| Crystal | Space group | Functional | Result |
|---|---|---|---|
| Li₃Cu₄Ga₂ | P3̄m1, #164 | r2SCAN | ħω_p 7.45 eV; r.m.s. Fermi speed 9.85 ×10⁵ m/s; product of resistivity and mean free path 8.99 ×10⁻¹⁶ Ω m²; minimum plasma frequency 6.13 eV; largest principal value of ωp 8.03 eV; product of resistivity and electron mean free path along the most favourable axis 7.83 ×10⁻¹⁶ Ω m² |
| Sr₅CaAg₆ | Immm, #71 | r2SCAN | ħω_p 5.06 eV; r.m.s. Fermi speed 6.02 ×10⁵ m/s; product of resistivity and mean free path 12.5 ×10⁻¹⁶ Ω m²; minimum plasma frequency 4.92 eV; largest principal value of ωp 5.19 eV; product of resistivity and electron mean free path along the most favourable axis 11.9 ×10⁻¹⁶ Ω m² |
| Ta₄FeB | P4/mcc, #124 | r2SCAN | ħω_p 2.00 eV; r.m.s. Fermi speed 2.08 ×10⁵ m/s; product of resistivity and mean free path 28.5 ×10⁻¹⁶ Ω m²; minimum plasma frequency 1.62 eV; largest principal value of ωp 2.59 eV; product of resistivity and electron mean free path along the most favourable axis 18.8 ×10⁻¹⁶ Ω m² |
| ScPtIn₅ | P4/mmm, #123 | r2SCAN | ħω_p 5.23 eV; r.m.s. Fermi speed 7.96 ×10⁵ m/s; product of resistivity and mean free path 14.9 ×10⁻¹⁶ Ω m²; minimum plasma frequency 3.74 eV; largest principal value of ωp 5.84 eV; product of resistivity and electron mean free path along the most favourable axis 12.1 ×10⁻¹⁶ Ω m² |
| MgZn₃ | P6₃/mmc, #194 | r2SCAN | ħω_p 6.49 eV; r.m.s. Fermi speed 10.2 ×10⁵ m/s; product of resistivity and mean free path 12.9 ×10⁻¹⁶ Ω m²; minimum plasma frequency 5.81 eV; largest principal value of ωp 6.80 eV; product of resistivity and electron mean free path along the most favourable axis 12.5 ×10⁻¹⁶ Ω m² |
| V₅Mo | C2/m, #12 | r2SCAN | ħω_p 4.24 eV; r.m.s. Fermi speed 2.93 ×10⁵ m/s; product of resistivity and mean free path 8.87 ×10⁻¹⁶ Ω m²; minimum plasma frequency 3.76 eV; largest principal value of ωp 4.78 eV; product of resistivity and electron mean free path along the most favourable axis 7.37 ×10⁻¹⁶ Ω m² |
| Sc₂Mn₃Ge | Ama2, #40 | r2SCAN | ħω_p 0.87 eV; r.m.s. Fermi speed 0.98 ×10⁵ m/s; product of resistivity and mean free path 71.8 ×10⁻¹⁶ Ω m²; minimum plasma frequency 0.46 eV; largest principal value of ωp 1.23 eV; product of resistivity and electron mean free path along the most favourable axis 39.3 ×10⁻¹⁶ Ω m² |
| Heusler GdAg₂In | - | r2SCAN | ħω_p 4.46 eV; r.m.s. Fermi speed 6.85 ×10⁵ m/s; product of resistivity and mean free path 18.1 ×10⁻¹⁶ Ω m² |
| Sr₂CuRhO₆ | I4/m, #87 | r2SCAN | ħω_p 1.99 eV; r.m.s. Fermi speed 3.06 ×10⁵ m/s; product of resistivity and mean free path 43.6 ×10⁻¹⁶ Ω m²; minimum plasma frequency 1.70 eV; largest principal value of ωp 2.47 eV; product of resistivity and electron mean free path along the most favourable axis 33.6 ×10⁻¹⁶ Ω m² |
| La₃MgIr | P1̄, #2 | r2SCAN | ħω_p 2.40 eV; r.m.s. Fermi speed 2.85 ×10⁵ m/s; product of resistivity and mean free path 26.2 ×10⁻¹⁶ Ω m²; minimum plasma frequency 2.05 eV; largest principal value of ωp 2.67 eV; product of resistivity and electron mean free path along the most favourable axis 21.9 ×10⁻¹⁶ Ω m² |
| Mg2Ir2Zn3 | C2/m | r2SCAN | ħω_p 4.91 eV; r.m.s. Fermi speed 7.50 ×10⁵ m/s; product of resistivity and mean free path 16.3 ×10⁻¹⁶ Ω m²; minimum plasma frequency 3.91 eV; largest principal value of ωp 5.98 eV; product of resistivity and electron mean free path along the most favourable axis 11.5 ×10⁻¹⁶ Ω m² |
| La12MgNi5 | Immm | r2SCAN | ħω_p 1.92 eV; r.m.s. Fermi speed 2.11 ×10⁵ m/s; product of resistivity and mean free path 30.5 ×10⁻¹⁶ Ω m²; minimum plasma frequency 1.74 eV; largest principal value of ωp 2.05 eV; product of resistivity and electron mean free path along the most favourable axis 26.6 ×10⁻¹⁶ Ω m² |
| SrRh₂Sb | R3̄m, #166 | r2SCAN | ħω_p 3.36 eV; r.m.s. Fermi speed 4.30 ×10⁵ m/s; product of resistivity and mean free path 20.7 ×10⁻¹⁶ Ω m²; minimum plasma frequency 0.92 eV; largest principal value of ωp 4.06 eV; product of resistivity and electron mean free path along the most favourable axis 14.4 ×10⁻¹⁶ Ω m² |
| La₂ScIr₄Ge₃ | P4̄m2, #115 | r2SCAN | ħω_p 3.33 eV; r.m.s. Fermi speed 4.06 ×10⁵ m/s; product of resistivity and mean free path 19.0 ×10⁻¹⁶ Ω m²; minimum plasma frequency 2.97 eV; largest principal value of ωp 3.49 eV; product of resistivity and electron mean free path along the most favourable axis 16.9 ×10⁻¹⁶ Ω m² |
| CaPt2Bi2 | P21/m | r²SCAN+rVV10 | ħω_p 3.92 eV; r.m.s. Fermi speed 5.78 ×10⁵ m/s; product of resistivity and mean free path 19.8 ×10⁻¹⁶ Ω m²; minimum plasma frequency 2.35 eV; largest principal value of ωp 4.59 eV; product of resistivity and electron mean free path along the most favourable axis 14.1 ×10⁻¹⁶ Ω m² |
| LaIr | Pnma, #62 | r2SCAN | ħω_p 2.36 eV; r.m.s. Fermi speed 4.14 ×10⁵ m/s; product of resistivity and mean free path 39.9 ×10⁻¹⁶ Ω m²; minimum plasma frequency 1.89 eV; largest principal value of ωp 3.03 eV; product of resistivity and electron mean free path along the most favourable axis 25.6 ×10⁻¹⁶ Ω m² |
| Y₆PtAs₂S₃ | C2/m, #12 | r2SCAN | ħω_p 2.61 eV; r.m.s. Fermi speed 3.48 ×10⁵ m/s; product of resistivity and mean free path 27.7 ×10⁻¹⁶ Ω m²; minimum plasma frequency 1.89 eV; largest principal value of ωp 3.19 eV; product of resistivity and electron mean free path along the most favourable axis 20.6 ×10⁻¹⁶ Ω m² |
| La2Rh6P | Fm-3m | r2SCAN | ħω_p 4.12 eV; r.m.s. Fermi speed 3.47 ×10⁵ m/s; product of resistivity and mean free path 11.1 ×10⁻¹⁶ Ω m²; current spin polarization -17 % |
| PdPt₂Al₂ | P4/mbm, #127 | r2SCAN | ħω_p 5.62 eV; r.m.s. Fermi speed 8.44 ×10⁵ m/s; product of resistivity and mean free path 13.7 ×10⁻¹⁶ Ω m²; minimum plasma frequency 4.91 eV; largest principal value of ωp 6.82 eV; product of resistivity and electron mean free path along the most favourable axis 8.67 ×10⁻¹⁶ Ω m² |
| Sc₅RuIn₂ | Pbam, #55 | r2SCAN | ħω_p 2.26 eV; r.m.s. Fermi speed 2.47 ×10⁵ m/s; product of resistivity and mean free path 25.5 ×10⁻¹⁶ Ω m²; minimum plasma frequency 2.10 eV; largest principal value of ωp 2.36 eV; product of resistivity and electron mean free path along the most favourable axis 23.7 ×10⁻¹⁶ Ω m² |
| Cr₆C₂N | P3̄1m, #162 | r2SCAN | ħω_p 2.17 eV; r.m.s. Fermi speed 1.96 ×10⁵ m/s; product of resistivity and mean free path 22.5 ×10⁻¹⁶ Ω m²; minimum plasma frequency 2.06 eV; largest principal value of ωp 2.36 eV; product of resistivity and electron mean free path along the most favourable axis 20.3 ×10⁻¹⁶ Ω m² |
| Sr₂Ru₂BP₂ | C2/m, #12 | r2SCAN | ħω_p 3.42 eV; r.m.s. Fermi speed 5.15 ×10⁵ m/s; product of resistivity and mean free path 23.1 ×10⁻¹⁶ Ω m²; minimum plasma frequency 1.47 eV; largest principal value of ωp 5.15 eV; product of resistivity and electron mean free path along the most favourable axis 10.3 ×10⁻¹⁶ Ω m² |
| Cu₃Co₃S₈ | R3̄m, #166 | r2SCAN | ħω_p 2.42 eV; r.m.s. Fermi speed 2.59 ×10⁵ m/s; product of resistivity and mean free path 22.2 ×10⁻¹⁶ Ω m²; minimum plasma frequency 2.32 eV; largest principal value of ωp 2.61 eV; product of resistivity and electron mean free path along the most favourable axis 19.8 ×10⁻¹⁶ Ω m² |
| Ti5WMn6 | Cmmm | r2SCAN | ħω_p 4.97 eV; r.m.s. Fermi speed 4.12 ×10⁵ m/s; product of resistivity and mean free path 9.20 ×10⁻¹⁶ Ω m²; minimum plasma frequency 4.60 eV; largest principal value of ωp 5.33 eV; product of resistivity and electron mean free path along the most favourable axis 8.08 ×10⁻¹⁶ Ω m² |